First-principles data

Ca5Pd2 (space group C2/c) by r2SCAN → K_0 32 GPa
LiPdIn2 (space group Fm-3m) by r2SCAN+rVV10 → K_0 87 GPa
SrHf2N3 (space group C2/m) by r2SCAN → K_0 194 GPa
Cs2NaCrF6 (space group Fm-3m) by r2SCAN+U → K_0 43 GPa
Ti3C2As (space group P6_3/mmc) by r2SCAN → K_0 203 GPa
bonaccordite (Ni2FeO2(BO3)) by r2SCAN+U → K_0 191 GPa
Sm2Te3O12 (space group P-3m1) by r2SCAN → K_0 115 GPa
KTcO3 (space group Cmmm) by r2SCAN → K_0 106 GPa
gallium arsenate (space group P2/c) by r2SCAN+rVV10 → K_0 239 GPa
Ra4TiO6 (space group R-3c) by r2SCAN → K_0 74 GPa
ZnBe3Se4 (space group Pmn21) by r2SCAN+rVV10 → K_0 77 GPa
MgCd2O3 (space group C2/m) by r2SCAN → K_0 151 GPa
CuNiO2 (space group R-3m) by r2SCAN → K_0 171 GPa
BaSrAlTaO6 (space group P6_3/mmc) by r2SCAN → K_0 167 GPa
Sc9GaN9 (space group P4/mmm) by r2SCAN → K_0 179 GPa
CsV7Cr2Sn7Sb4 (space group Cmmm) by r2SCAN+rVV10 → K_0 41 GPa